{"compound": "HfZrTi2Si4", "space_group": "Pmmm", "system": "at 20 GPa", "method": "WC", "mean density of states in a window of roughly ±0.2 eV centred on EF [states/eV per atom]": 0.500}
{"compound": "intermetallic AgZr2", "space_group": "I4/mmm", "method": "PBE", "mean density of states in a window of roughly ±0.2 eV centred on EF [states/eV per atom]": 0.641}
{"compound": "AlB2-type ScB2", "space_group": "P6/mmm", "system": "+2% uniaxial strain along [11-20]", "method": "PBEsol", "mean density of states in a window of roughly ±0.2 eV centred on EF [states/eV per atom]": 0.305, "mean Fermi speed [10⁵ m/s]": 6.021, "strain-induced change in total energy [meV per atom]": 5.881, "σ_uniaxial (tensile > 0) [GPa]": 9.624}
{"compound": "intermetallic PdNiSn2", "space_group": "P21/m", "method": "PBEsol", "mean density of states in a window of roughly ±0.2 eV centred on EF [states/eV per atom]": 0.312}
{"compound": "ZnSnAsSb", "space_group": "R3m", "system": "-1% [1-100] uniaxial strain", "method": "PBE", "mean density of states in a window of roughly ±0.2 eV centred on EF [states/eV per atom]": 0.051}
{"compound": "NbWS2Se2", "space_group": "P-6m2", "system": "+3% biaxial strain in the (0001) plane, other dimensions held", "method": "rev-vdW-DF2", "mean density of states in a window of roughly ±0.2 eV centred on EF [states/eV per atom]": 0.458}
{"compound": "PtGe4STe4", "space_group": "Cm", "method": "PBE", "remark": "doubtful", "mean density of states in a window of roughly ±0.2 eV centred on EF [states/eV per atom]": 0.160}
{"compound": "intermetallic CoMg", "space_group": "P-6m2", "method": "PBE", "mean density of states in a window of roughly ±0.2 eV centred on EF [states/eV per atom]": 1.266, "mean Fermi speed [10⁵ m/s]": 2.471, "spin polarization P close to the Fermi level [%]": -64.98, "max. atomic spin moment ms [μ_B]": 1.429}
{"compound": "niobium vanadium phosphide (NbVP2)", "space_group": "Imm2", "method": "SCAN", "remark": "doubtful", "mean density of states in a window of roughly ±0.2 eV centred on EF [states/eV per atom]": 0.218}
{"compound": "intermetallic Mg4Ni3", "space_group": "C2/m", "system": "(001) in-plane biaxial strain of -4.5%", "method": "LDA", "mean density of states in a window of roughly ±0.2 eV centred on EF [states/eV per atom]": 0.604}
{"compound": "ordered HfNiGe0.5Si1.5", "space_group": "Pm", "system": "-2% [100] uniaxial strain", "method": "PBE", "mean density of states in a window of roughly ±0.2 eV centred on EF [states/eV per atom]": 0.401, "strain-induced change in total energy [meV per atom]": 3.041, "σ_uniaxial (tensile > 0) [GPa]": -3.263}
{"compound": "fluorite-type cobalt disilicide", "system": "(001) in-plane biaxial strain of -4.5%", "method": "PBEsol", "mean density of states in a window of roughly ±0.2 eV centred on EF [states/eV per atom]": 0.349, "mean Fermi speed [10⁵ m/s]": 6.960, "strain-induced change in total energy [meV per atom]": 38.35, "average of the two in-plane principal stresses (tension taken as positive) [GPa]": -10.54}